Computed values

r2SCAN+rVV10 run on (001)-oriented tetragonal BaTiO3 film (P4mm) sandwiched between shorted oxygen-terminated RuO2(110) electrodes, 11 cation planes thick, ending in BaO, rutile RuO2 strained to fit the film, single domain, polarity named as it started, planes counted from the interface that the polarization points away from (remark: not checked against measurements; the film didn't stay uniform, so its phase and any polarization are only the starting ones; an interface reacted) finished: out-of-plane polar offset Δz(cation–anion) at cation plane 1 = 0.50 Å, out-of-plane polar offset Δz(cation–anion) at cation plane 2 = 0.18 Å, out-of-plane polar offset Δz(cation–anion) at cation plane 3 = 0.05 Å, out-of-plane polar offset Δz(cation–anion) at cation plane 4 = 0.10 Å, out-of-plane polar offset Δz(cation–anion) at cation plane 5 = 0.08 Å, out-of-plane polar offset Δz(cation–anion) at cation plane 6 = 0.09 Å
r2SCAN+rVV10 run on parallel-plate capacitor of wurtzite-type AlN(0001) with both Pt(111) plates grounded, 8 cation planes thick, fcc Pt strained to fit the film, single domain, with 1/3 O added for each outermost cation at its top interface, polarized toward the top interface, planes counted from the interface that the polarization points away from (remark: not checked against measurements; an electrode reconstructed; an interface reacted) finished: out-of-plane polar offset Δz(cation–anion) at cation plane 1 = 0.49 Å, out-of-plane polar offset Δz(cation–anion) at cation plane 2 = 0.57 Å, out-of-plane polar offset Δz(cation–anion) at cation plane 3 = 0.57 Å, out-of-plane polar offset Δz(cation–anion) at cation plane 4 = 0.57 Å, out-of-plane polar offset Δz(cation–anion) at cation plane 5 = 0.57 Å, out-of-plane polar offset Δz(cation–anion) at cation plane 6 = 0.57 Å
r2SCAN+rVV10 run on short-circuited Au(001)/KNbO3(001)/Au(001) capacitor with a tetragonal P4mm film, 16 cation planes terminated by NbO2 (bottom) and KO (top), fcc Au strained to the film's in-plane lattice, abrupt, single domain, up-polarized state reached by spontaneous back-switching from down, planes numbered from the bottom electrode (remark: not checked against measurements) finished: out-of-plane polar offset Δz(cation–anion) at cation plane 1 = 0.22 Å, out-of-plane polar offset Δz(cation–anion) at cation plane 2 = 0.12 Å, out-of-plane polar offset Δz(cation–anion) at cation plane 3 = 0.20 Å, out-of-plane polar offset Δz(cation–anion) at cation plane 4 = 0.15 Å, out-of-plane polar offset Δz(cation–anion) at cation plane 5 = 0.20 Å, out-of-plane polar offset Δz(cation–anion) at cation plane 6 = 0.15 Å
r2SCAN+rVV10 run on shorted capacitor of tetragonal (P4mm) BaTiO3 (001) on SrO-ended SrRuO3(001) and under SrO-ended SrMoO3(001), 17 cation planes thick, ending in TiO2, cubic perovskite SrRuO3 and cubic perovskite SrMoO3 strained to fit the film, abrupt single-domain model, polarized away from the top interface, planes counted from the interface that the polarization points away from (remark: not checked against measurements) finished: out-of-plane polar offset Δz(cation–anion) at cation plane 1 = 0.14 Å, out-of-plane polar offset Δz(cation–anion) at cation plane 2 = 0.13 Å, out-of-plane polar offset Δz(cation–anion) at cation plane 3 = 0.13 Å, out-of-plane polar offset Δz(cation–anion) at cation plane 4 = 0.12 Å, out-of-plane polar offset Δz(cation–anion) at cation plane 5 = 0.13 Å, out-of-plane polar offset Δz(cation–anion) at cation plane 6 = 0.11 Å
r2SCAN+rVV10 run on a shorted capacitor of tetragonal (P4mm) PbZr0.5Ti0.5O3 (001) between Co-ended CoAl(001) electrodes, 16 cation planes thick, ending in (Zr,Ti)O2 below and PbO above, ordered alloy, CsCl-type CoAl strained to fit the film, abrupt single-domain model, polarized toward the top interface, planes counted from the interface that the polarization points away from (remark: not checked against measurements) finished: out-of-plane polar offset Δz(cation–anion) at cation plane 1 = 0.33 Å, out-of-plane polar offset Δz(cation–anion) at cation plane 2 = 0.41 Å, out-of-plane polar offset Δz(cation–anion) at cation plane 3 = 0.33 Å, out-of-plane polar offset Δz(cation–anion) at cation plane 4 = 0.44 Å, out-of-plane polar offset Δz(cation–anion) at cation plane 5 = 0.33 Å, out-of-plane polar offset Δz(cation–anion) at cation plane 6 = 0.44 Å
r2SCAN+rVV10 run on a shorted capacitor of tetragonal (P4mm) BaTiO3 (001) between Cr(001) electrodes, 17 cation planes thick, ending in BaO, bcc Cr strained to fit the film, started as one domain, polarity named as it started, planes counted from the interface that the polarization points away from (remark: not checked against measurements; the film split into two opposed domains, so its polarization and field are only means) finished: out-of-plane polar offset Δz(cation–anion) at cation plane 1 = 0.57 Å, out-of-plane polar offset Δz(cation–anion) at cation plane 2 = 0.25 Å, out-of-plane polar offset Δz(cation–anion) at cation plane 3 = 0.19 Å, out-of-plane polar offset Δz(cation–anion) at cation plane 4 = 0.18 Å, out-of-plane polar offset Δz(cation–anion) at cation plane 5 = 0.13 Å, out-of-plane polar offset Δz(cation–anion) at cation plane 6 = 0.14 Å
r2SCAN+rVV10 run on parallel-plate capacitor of wurtzite-type Al0.75Y0.25N(0001) with both Mo(110) plates grounded, 8 cation planes thick, ordered alloy with zigzag chains of the rarer cation, bcc Mo strained to fit the film, single domain, planes counted from the interface that the polarization points away from (remark: not checked against measurements; the electrode is strained by up to 5.1%; an interface reacted) finished: out-of-plane polar offset Δz(cation–anion) at cation plane 1 = 0.60 Å, out-of-plane polar offset Δz(cation–anion) at cation plane 2 = 0.59 Å, out-of-plane polar offset Δz(cation–anion) at cation plane 3 = 0.59 Å, out-of-plane polar offset Δz(cation–anion) at cation plane 4 = 0.59 Å, out-of-plane polar offset Δz(cation–anion) at cation plane 5 = 0.59 Å, out-of-plane polar offset Δz(cation–anion) at cation plane 6 = 0.60 Å
r2SCAN+rVV10 run on parallel-plate capacitor of wurtzite-type Al0.67Sc0.33N(0001) with both Mo(110) plates grounded, 8 cation planes thick, ordered alloy with zigzag chains of the rarer cation, bcc Mo strained to fit the film, abrupt single-domain model, with Al in place of the metal of the electrode's first plane at its top interface, polarized away from the top interface, planes counted from the interface that the polarization points away from (remark: not checked against measurements; an electrode reconstructed) finished: out-of-plane polar offset Δz(cation–anion) at cation plane 1 = 0.54 Å, out-of-plane polar offset Δz(cation–anion) at cation plane 2 = 0.53 Å, out-of-plane polar offset Δz(cation–anion) at cation plane 3 = 0.53 Å, out-of-plane polar offset Δz(cation–anion) at cation plane 4 = 0.53 Å, out-of-plane polar offset Δz(cation–anion) at cation plane 5 = 0.53 Å, out-of-plane polar offset Δz(cation–anion) at cation plane 6 = 0.53 Å
r2SCAN+rVV10 run on (001)-oriented polar orthorhombic HfO2 (space group Pca2_1) between short-circuited titanium-terminated TiN(111) electrodes, 8 cation planes thick, rock-salt TiN strained to fit the film, abrupt single-domain model, polarization counted from cubic fluorite, with 1/2 O added and 1/2 H added for each outermost cation at its top interface, polarized away from the top interface, planes counted from the interface that the polarization points away from (remark: not checked against measurements) finished: out-of-plane polar offset Δz(cation–anion) at cation plane 1 = 0.28 Å, out-of-plane polar offset Δz(cation–anion) at cation plane 2 = 0.28 Å, out-of-plane polar offset Δz(cation–anion) at cation plane 3 = 0.29 Å, out-of-plane polar offset Δz(cation–anion) at cation plane 4 = 0.29 Å, out-of-plane polar offset Δz(cation–anion) at cation plane 5 = 0.29 Å, out-of-plane polar offset Δz(cation–anion) at cation plane 6 = 0.29 Å
r2SCAN+rVV10 run on short-circuited TiC(111)/Zn0.67Mg0.33O(0001)/TiC(111) capacitor with a wurtzite film and Ti-terminated electrodes, 8-cation-plane film, zigzag-chain ordered alloy, rock-salt TiC electrodes strained in-plane to match the film, single domain, plane 1 at the interface that P points away from (remark: not checked against measurements; the electrode is strained by up to 6.1%; an interface reacted) finished: out-of-plane polar offset Δz(cation–anion) at cation plane 1 = 0.68 Å, out-of-plane polar offset Δz(cation–anion) at cation plane 2 = 0.67 Å, out-of-plane polar offset Δz(cation–anion) at cation plane 3 = 0.65 Å, out-of-plane polar offset Δz(cation–anion) at cation plane 4 = 0.64 Å, out-of-plane polar offset Δz(cation–anion) at cation plane 5 = 0.63 Å, out-of-plane polar offset Δz(cation–anion) at cation plane 6 = 0.62 Å
r2SCAN+rVV10 run on short-circuited Pt(001)/KNbO3(001)/Pt(001) capacitor with a tetragonal P4mm film, thickness 16 cation planes, NbO2 at the lower interface and KO at the upper, fcc Pt at the film's in-plane lattice constant, abrupt interfaces, one domain, P↑ pointing at the top interface, planes counted from the bottom, the interface P points away from (remark: not checked against measurements) finished: out-of-plane polar offset Δz(cation–anion) at cation plane 1 = 0.03 Å, out-of-plane polar offset Δz(cation–anion) at cation plane 2 = 0.13 Å, out-of-plane polar offset Δz(cation–anion) at cation plane 3 = 0.15 Å, out-of-plane polar offset Δz(cation–anion) at cation plane 4 = 0.11 Å, out-of-plane polar offset Δz(cation–anion) at cation plane 5 = 0.16 Å, out-of-plane polar offset Δz(cation–anion) at cation plane 6 = 0.11 Å